Computed values

Compound; Symmetry; Theory; Elastic modulus C44 [GPa]; Isotropic Poisson ratio (VRH); Polycrystalline longitudinal sound velocity [km s⁻¹]; Transverse sound velocity vt of the polycrystalline aggregate [km s⁻¹]; Elastic Debye temperature θD [K]
Cd5S3Se2; I-4m2, #119; Stillinger-Weber (force field); 41.67; 0.237; 4.529; 2.659; 296.4